Simulation summary

Rh2NiAl3 (space group P2/m, No. 10) by r2SCAN+rVV10 (remark: doubtful: the cells may differ in a second way, such as a distortion that only some of them made, so their differences needn't come from the stated change) → density of states within about 0.4 eV of the Fermi level 0.356 states/eV per atom
Bi2InSbTe6 (space group Imm2, No. 44) by BEEF-vdW → density of states within about 0.2 eV of the Fermi level 0.559 states/eV per atom
RhPt5Pd4 (space group P4/mmm, No. 123) by PBEsol → density of states within about 0.2 eV of the Fermi level 1.814 states/eV per atom
Cu2Al2SeTe3 (space group C2, No. 5) by GAM (remark: doubtful) → mean electronic relative permittivity 8.827, long-wavelength refractive index (mean over directions) 2.971
Mg6Pt5Ag, (001) slab, ~14 Å slab cut parallel to the {101} planes of the tetragonal parent structure by MS0 → density of states within about 0.2 eV of the Fermi level 0.275 states/eV per atom
NbAu2 (space group P6/mmm, No. 191) by r2SCAN+SOC → density of states within about 0.4 eV of the Fermi level 0.347 states/eV per atom
Sc3Ru2PdIn3 (10-10) (space group P-62m, No. 189), 19.8 Å thick film by optB88-vdW → work function 4.0 eV
TaSn2S3Se3 (space group P3m1, No. 156), point defect Br(Se) (site 1 of 3), 16.7% Br-doped by HISS → density of states within about 0.4 eV of the Fermi level 0.257 states/eV per atom
Pt3Ni2Al (space group Cmmm, No. 65) by PBEsol → bulk modulus 236 GPa
PbB2ZrO6 (space group R-3, No. 148), point defect Bi(Pb), on 1 of 7 sublattice sites by PBEsol → substitution energy 2.5 eV
Ca2MgAg3 (space group P-3m1), (10-10) surface, 4.3 Å film by BEEF-vdW → density of states within about 0.2 eV of the Fermi level 0.473 states/eV per atom
wurtzite InN (space group P63mc, No. 186), point defect Na(In), on 1 of 24 sublattice sites by r2SCAN+D4 → net spin moment of the cell 2 μB, largest spin moment on one atom 0.367 μB
Zr3PdNiCuAl3 (space group P-6, No. 174), point defect Ni(Zr) (q = 0), 27 atoms per supercell by HSE06 → density of states within about 0.4 eV of the Fermi level 0.474 states/eV per atom
Sc5CO5 (space group C2/m, No. 12), point defect Vac(O) (q = 0) (site 1 of 3), pure-element reservoirs, 33-atom supercell by LDA (remark: doubtful: it includes the strain energy of another functional's geometry) → formation energy 7.2 eV
In3Ga2Al3As8 (space group P222, No. 16), point defect Cd(In) (site 2 of 3), on 1 of 6 sublattice sites by LDA (remark: doubtful) → net spin moment of the cell 0.000 μB, largest spin moment on one atom 0.000 μB
NbFeS5 (space group P21/m, No. 11), two-dimensional structure, 1 monolayer by HSE06 (remark: doubtful: the cells may be in different spin or electronic states, so their differences needn't come from the stated change) → work function 5.2 eV